DFT results

At the HSE06 ΔSCF level, an O atom (bonded to 1 C at 1.48 Å and 1 Si at 1.70 Å with an angle of 119°; 2.6 Å from the defect's centre; 0.9 Å into the amorphous SiO2 from the interface) at an O vacancy (charge 0; 3.1 Å into the amorphous SiO2 from the interface) in a stack of SiO2 on (11-20) 4H-SiC (remark: atoms' shifts narrowly missed their lab check; one small model of the interface) shows an O 1s binding energy shift relative to the average inside the defect-free amorphous SiO2 of -0.84 eV. At the HSE06 ΔSCF level, an O atom (bonded to 2 Si at 1.59 to 1.70 Å with an angle of 163°; 2.4 Å from the defect's centre; 0.4 Å into the Si0.75Ge0.25 from the interface) at a Ge vacancy (charge -1; spin moment 1 μB; 2.1 Å into the Si0.75Ge0.25 from the interface) in a stack of SiO2 on strained Si0.75Ge0.25(001) lattice-matched in plane to Si (remark: atoms' shifts narrowly missed their lab check; one small model of the interface; the alloy is an ordered stand-in; the mean of any spin-split line) shows an O 1s core-level shift (CLS) referenced to the same atom in the defect-free cell of -1.20 eV.